Simulation summary

Within HSE, a vacancy of Sn in rutile SnO2 (space group P42/mnm) (charge -2, spin 1, about Ci symmetry, nucleus: Sn with 6 O at 1.97 to 2.11 Å, 3.41 Å from the atom with the most spin, mean of 2 alike) (remark: this charge is never the stable one; the isotropic part lacks core polarization) is found to have a ¹¹⁹Sn isotropic hyperfine parameter of 7.98 MHz and an A$_{dip}$(¹¹⁹Sn) (A∥ = A$_{iso}$ + 2A_dip) of -0.58 MHz.

Within DD-PBE0 on HSE06 geometries, Sn on Si's site in α-quartz SiO2 (space group P3221) (charge -1, spin 1/2, about C1 symmetry, nucleus: Sn with 4 O at 1.98 to 2.07 Å, part of the defect and with the most spin) (remark: a lower, rearranged state exists; the isotropic part lacks core polarization) is found to have a ¹¹⁹Sn isotropic hyperfine parameter of -14802 MHz and an A$_{dip}$(¹¹⁹Sn) (A∥ = A$_{iso}$ + 2A_dip) of -199 MHz.

Within DD-PBE0 on HSE06 geometries, an indium–tin defect pair (InSi–SnSi) in Si (charge 0, spin 1/2, about C3v symmetry, nucleus: Sn with 3 Si at 2.52 Å and 1 In at 2.80 Å, part of the defect and with the most spin) (remark: the isotropic part lacks core polarization) is found to have a ¹¹⁹Sn isotropic hyperfine parameter of -113 MHz and an A$_{dip}$(¹¹⁹Sn) (A∥ = A$_{iso}$ + 2A_dip) of -240 MHz.